- tetragonal HfSiO4 [I-4m2], (100) surface, 7.5 Å film: GGA-PBE mean nearest-neighbor separation 1.808 Å, z_max − z_min of the slab's atomic positions 6.219 Å, shortest interatomic distance 1.639 Å
- rhombohedral HfSiC2 [R3m], (11-20) surface, 8.2 Å film: GGA-PBEsol mean nearest-neighbor separation 1.928 Å, z_max − z_min of the slab's atomic positions 6.897 Å, shortest interatomic distance 1.810 Å
- trigonal PtCu5 [P-3m1], (10-10) surface, 9.1 Å film: GGA-PBEsol mean nearest-neighbor separation 2.477 Å, z_max − z_min of the slab's atomic positions 7.901 Å, shortest interatomic distance 2.432 Å
- monoclinic Ta2PdSe6 [C2/m], nanosheet, 1 layer: r2SCAN+D3(BJ) mean nearest-neighbor separation 2.527 Å, out-of-plane distance between the outermost atoms 3.875 Å, lattice parameter a 3.381 Å, unit-cell edge length b 19.03 Å
- C54 TiSi2 [Fddd], (001) surface, 6.4 Å film: GGA-PBEsol mean nearest-neighbor separation 2.531 Å, z_max − z_min of the slab's atomic positions 4.309 Å, shortest interatomic distance 2.513 Å
- monoclinic Sb3GaSe2Te4 [Cm], nanosheet, 1 layer: PBE+D3(BJ) mean nearest-neighbor separation 2.857 Å, out-of-plane distance between the outermost atoms 6.948 Å, lattice parameter a 4.109 Å, unit-cell edge length b 7.098 Å
- monoclinic BiSbSe3 [Cc], (010) surface, 7.5 Å film: GGA-PBEsol mean nearest-neighbor separation 2.650 Å, z_max − z_min of the slab's atomic positions 7.422 Å, shortest interatomic distance 2.598 Å
- half-Heusler MnCoSb [F-43m], (110) surface, 6.2 Å film: GGA-PBE mean nearest-neighbor separation 2.462 Å, z_max − z_min of the slab's atomic positions 4.334 Å, shortest interatomic distance 2.360 Å